Calculated properties

- ordered AlGeTe$_{0.5}$Se$_{0.5}$ (R3m, #160): r2SCAN+rVV10 formation enthalpy -0.44 eV per atom
- Cr$_2$IrSe$_5$ (P2/c, #13): r2SCAN+rVV10 D$_{calc}$ 7.14 g/cm³, decomposition energy (negative if stable) 95 meV/atom, cohesive energy 4.16 eV per atom, electronic density of states at the Fermi level N(E$_F$) 0.38 per eV per atom
- PdVSe$_4$ (P$\bar{3}$m1, #164): GGA-PBEsol bulk modulus 51 GPa
- SnMo$_2$O$_5$ (P2$_1$/c, #14): r2SCAN+rVV10 magnetic moment per atom 0.00 μ_B/atom
- B$_4$C (Cm, #8): AFQMC on cohesion (with the RPA's size correction) AFQMC atomization energy per atom 6.43 eV per atom, fraction of the cohesive energy due to electron correlation 26 %; vs lab value: B4C (R-3m): cohesive energy 3020 kJ/mol, or 6.26 eV per atom
- GaAs$_3$Se$_2$ (Pm, #6): r²SCAN magnetic moment per atom 0.00 μ_B/atom
- Y$_4$Rh$_7$Ge$_6$ (Cmmm, #65): r²SCAN shear modulus 78 GPa, Young's modulus 198 GPa
- FeWN2 (P63/mmc): r²SCAN magnetic moment per atom 1.00 μ_B/atom
- Mg$_{10}$MnBi$_6$Te$_2$ (P3m1, #156): r2SCAN+rVV10 highest magnetic moment on any atom 4.37 Bohr magnetons, energy by which FM order is favored over the best competing order -67 meV per magnetic atom
- Mn$_3$SiO$_8$ (Pmc2$_1$, #26): r2SCAN+U average volume per atom 9.6 Å³/atom
- Cr$_5$Ge (C2/c, #15): r²SCAN formation enthalpy 0.02 eV per atom
- CuFeGa$_4$O$_8$ (P$\bar{1}$, #2): r2SCAN+U highest magnetic moment on any atom 3.94 Bohr magnetons, μ$_{0M}$ 0.00 T, energy by which FM order is favored over the best competing order -148 meV per magnetic atom
- NiIn$_2$Sb$_3$ (P6$_3$/mmc, #194): r2SCAN+rVV10 D$_{calc}$ 7.33 g/cm³, decomposition energy (negative if stable) 201 meV/atom, cohesive energy 3.12 eV per atom, electronic density of states at the Fermi level N(E$_F$) 0.47 per eV per atom
- Cs3Li2Al3TiF18 (R3m): HSE calculated minimum direct energy gap 7.10 eV
- Co2Fe6VO8(PO4)3 (Pm): r2SCAN+U D$_{calc}$ 4.20 g/cm³, decomposition energy (negative if stable) 16 meV/atom
- MnTiTe2 (R-3m): r²SCAN shear modulus 33 GPa, Young's modulus 82 GPa